{"compound": "electron-attachment-induced C2H4 loss from gas-phase InH3(C2H4) giving InH3⁻", "method": "CCSD(T)//ωB97X-D3(BJ)", "remark": "not checked against measurements", "thermochemical threshold energy at 0 K [eV]": -0.24}
{"compound": "transition state of the gas-phase ligand exchange Ru(C2H5)Cp(CO)2 + Al(CH3)3 → Ru(CH3)Cp(CO)2 + Al(C2H5)(CH3)2", "system": "step 1 of 2 on the singlet surface", "method": "ωB97X-D3(BJ)", "Al-C distance (bond that the reaction forms) [Å]": 2.37, "Al-C Mayer bond order (bond that the reaction forms)": 0.27}
{"compound": "gas-phase reaction SiF4(C2H4) → SiF4 + C2H4", "method": "CCSD(T)//PBE0-D3(BJ)", "remark": "not checked against measurements; a ligand is only loosely held", "bond dissociation enthalpy at 298 K [kJ/mol]": 3.9}
{"compound": "gaseous pyrrole", "method": "ωB97X-D3(BJ)", "zero-point energy [eV]": 2.268}
{"compound": "hydroxylated monoclinic ZrO2 (-111) surface with a bridging OH density of 4.5 nm⁻²", "system": "reaction C4H10O3P* + H2O → BuPO3H2 + OH* at a full inhibitor layer of butylphosphonic acid (bound by BuPO3H2 + OH* → PC4H10O3* + H2O; 4.5 per nm²), supercell area of 1.33 nm²", "method": "optB88-vdW//r2SCAN+rVV10", "remark": "r2SCAN+rVV10 missed its lab check on layers' densities and losses; other bonds change too; the reference surface relaxed to a lower form", "reaction energy (from the separated reactants to the separated products) [eV]": 1.95, "desorption energy of the gaseous product [eV]": 1.62}
{"compound": "N on O's site in amorphous In-Zn oxide (In:Zn = 2:1)", "system": "at an O site originally bonded to In at 2.11 Å, In at 2.14 Å, In at 2.16 Å, Zn at 2.39 Å", "method": "DFT-r2SCAN", "remark": "a learned potential made the glass; not checked against measurements, and a related check on crystals missed; the RPA puts such levels lower in energy; one site in one model; in a larger cell the conduction band may take its electrons", "transition level below conduction band (+1/-1) [eV]": -0.15}
{"compound": "O at the Mo(110)/N-terminated wurtzite AlN(000-1) coincidence interface", "system": "most energetically favourable site, 1 impurity atom per 0.84 nm², cell matching 6:5, misorientation 19.5°, strain on AlN 1.4%/-0.6%", "method": "DFT-r2SCAN", "remark": "an idealized interface, with no sites tried inside the AlN; a lower, rearranged form isn't counted", "shortest O-Mo distance from the solute [Å]": 2.03, "shortest O-N distance from the solute [Å]": 2.59, "Bader charge of the O solute [e]": -1.23, "Voronoi volume of the O solute [Å³]": 10.2}
{"compound": "N interstitial solute at the Sigma 3 (112) symmetric tilt grain boundary with [1-10] tilt axis in CsCl-type RuAl", "system": "one solute per 0.87 nm² of boundary area", "method": "RPBE", "remark": "not checked against measurements", "Rice-Wang change in the work of separation per solute atom (negative if embrittling) (solute at its most stable site on either fracture surface) [eV]": -0.77}
{"compound": "Ti2Ni-type Hf2Rh", "system": "geometry optimized at the r²SCAN level", "method": "DFT-r2SCAN", "ballistic conductance per area (across the (001) plane) [×10¹⁵ S/m²]": 0.306, "ballistic conductance per area (across the (110) plane) [×10¹⁵ S/m²]": 0.336, "ballistic conductance per area (across the (111) plane) [×10¹⁵ S/m²]": 0.349}
{"compound": "gas-phase dissociation i-C3F7CN → i-C3F7 + CN", "system": "parent molecule: heptafluoroisobutyronitrile", "method": "r2SCAN-D4//ωB97X-D3(BJ)", "remark": "not checked against measurements", "bond dissociation energy at 0 K [eV]": 4.45}
{"compound": "HfN", "space_group": "Fm-3m, #225", "system": "vacancy-mediated migration of aluminum, replacing nitrogen, with a nitrogen-site vacancy as its partner", "method": "HSE06 on r2SCAN geometries", "remark": "not checked against measurements; a hybrid on so coarse a k-mesh is unreliable in a metal; activation energies built on it missed their lab check", "migration barrier (in all three dimensions) [eV]": 2.85, "top of the highest hop in which the guest moves (above the lowest guest-vacancy pair) [eV]": 2.85}
{"compound": "Al(CH3CH(CH2)CH3)2Cl adsorbed on Al/Rh-terminated RhAl(110)", "method": "r2SCAN+rVV10//rev-vdW-DF2", "remark": "the same calculation in rev-vdW-DF2 missed its lab check on binding energies; an adsorbate has partly split", "harmonic free energy of adsorption at 10 Pa (200 °C) [eV]": -1.02, "harmonic free energy of adsorption at 10 Pa (300 °C) [eV]": -0.72, "harmonic free energy of adsorption at 10 Pa (400 °C) [eV]": -0.42}